Computed values

Crystal & Case & Functional & Remark & Result \\
\hline
bare Mo(110) & Cl atom (bonded to Al) of intact adsorbed AlCl3, coverage 0.89 per nm² & PBEsol ΔSCF on r2SCAN+rVV10 geometries & its lab check passed, but had no case like this; at best metastable, as a reacted form is lower; a charge-transfer final state, so the main line may lie higher & Cl 2p3/2 binding energy (referenced to the Fermi level, calibrated to one measured line) 198.65 eV \\
bare monoclinic HfO2(-111) & Cl atom (bonded to O of the surface) of reacted Cl2 (split into Cl (on O) and Cl (on Hf)), coverage 0.76 per nm² & HSE06 ΔSCF on r2SCAN+rVV10 geometries & its lab check passed, but had no case like this; other products may be lower; less sure, as electrons probably drifted into a level that the hole pulls down & E$_B$(Cl 2p3/2) (adsorbate-free surface E$_{vac}$ = 0, calibrated to one experimental line) 206.15 eV \\
dried amorphous SiO2, with strained, exposed Si and 1.4 free OH per nm² & Cl atom (in Cl3Hf; bonded to Hf; one of 3 alike) of reacted HfCl4 (split into Cl3Hf (on O) and Cl (on Si)), coverage 0.69 per nm² & HSE06 ΔSCF on r2SCAN+rVV10 geometries & its lab check passed, but had no case like this; one small patch, and a learned potential made the glass; the surface is metastable, as it has a lower form; other products may be lower & E$_B$(Cl 2p3/2) (adsorbate-free surface E$_{vac}$ = 0, calibrated to one experimental line) 205.42 eV \\
OH-terminated amorphous Al$_2$O$_3$ (7.2 OH nm⁻²) & Cl atom (bonded to 3 F) of intact adsorbed ClF3, coverage 0.90 per nm² & HSE06 ΔSCF on r2SCAN+rVV10 geometries & its lab check passed, but had no case like this; one small patch, and a learned potential made the glass; the surface is metastable, as it has a lower form; at best metastable, as a reacted form is lower; less sure, as electrons probably drifted into a level that the hole pulls down; functionals disagree widely & E$_B$(Cl 2p3/2) (adsorbate-free surface E$_{vac}$ = 0, calibrated to one experimental line) 210.15 eV \\
clean NiSi(010) (Pnma setting, b the shortest axis) & Cl atom (in Cl2Ge; bonded to Ge, and to Si of the surface) of reacted GeCl4 (split into Cl3Ge (on Ni and Si) and Cl (on Si)), coverage 0.89 per nm² & RPBE ΔSCF on r2SCAN+rVV10 geometries & its lab check passed, but had no case like this; the thin slab distorts; the surface is metastable, as it has a lower form; other products may be lower & Cl 2p3/2 binding energy (referenced to the Fermi level, calibrated to one measured line) 199.11 eV \\
Cl–Si(100)(2×1) with one Si–Cl bond per dimer atom & surface Cl atom (bonded to Hf of the adsorbate; 0.9 Å below the adsorbate-free surface's top heavy atom) beside reacted Hf(OMe)4 (turned into C4H12Cl2HfO4 (with Cl2 from the slab, on Si)), coverage 0.85 per nm² & r2SCAN ΔSCF on r2SCAN+rVV10 geometries & its lab check passed, but had no case like this; other products may be lower & E$_B$(Cl 2p3/2) (adsorbate-free surface E$_{vac}$ = 0, calibrated to one experimental line) 203.48 eV \\
AlN(10$\bar{1}$0) with one NH$_2$ on each surface Al atom and one H on each surface N atom & Cl atom (in ClMoO2; bonded to Mo) of the adsorbed product of the step N-H* + MoO2Cl2 → N-MoO2Cl* + HCl, coverage 1.08 per nm² & r2SCAN ΔSCF on r2SCAN+rVV10 geometries & its lab check passed, but had no case like this; the product may have lower forms & E$_B$(Cl 2p3/2) (adsorbate-free surface E$_{vac}$ = 0, calibrated to one experimental line) 202.59 eV \\
bare MgO(100) & Cl atom (bonded to Zr, and to Mg of the surface; one of 4 alike) of intact adsorbed ZrCl4, coverage 0.71 per nm² & r2SCAN ΔSCF on r2SCAN+rVV10 geometries & its lab check passed, but had no case like this; a bond of the surface opens & E$_B$(Cl 2p3/2) (adsorbate-free surface E$_{vac}$ = 0, calibrated to one experimental line) 203.44 eV \\